Computed values

oxygen atom transfer between MoBr<sub>4</sub> and N<sub>2</sub>O to give MoOBr<sub>4</sub> and N<sub>2</sub> in the gas phase; r2SCAN-D4 on a saddle from the learned potential OrbMol-v2 (remark: not checked against measurements; DFT didn't confirm this saddle; a far lower saddle may exist); triplet-path TS energy relative to the isolated reactants (electronic, no ZPE) 152.2 kJ mol⁻¹
the gas-phase ligand exchange Ti(CH3)3Cl + Al(CH3)3 → Ti(CH3)4 + Al(CH3)2Cl; PW6B95-D3(BJ) on a saddle from the learned potential OrbMol-v2 (remark: not checked against measurements; DFT didn't confirm this saddle); electronic energy of the singlet transition state relative to the separated reactants -51.1 kJ mol⁻¹
protolytic elimination of H2 from IrH(CO)4 + HI to form IrI(CO)4 in the gas phase; PBE0-D3(BJ) on a saddle from the learned potential OrbMol-v2 (remark: not checked against measurements; DFT didn't confirm this saddle); electronic energy of the singlet transition state relative to the separated reactants 126.6 kJ mol⁻¹
gas-phase oxidative addition NbHCp2 + SiH2Cl2 → NbH(SiH2Cl)Cp2Cl; PW6B95-D3(BJ) on a saddle from the learned potential OrbMol-v2 (remark: not checked against measurements; DFT didn't confirm this saddle); triplet-path TS energy relative to the isolated reactants (electronic, no ZPE) 110.9 kJ mol⁻¹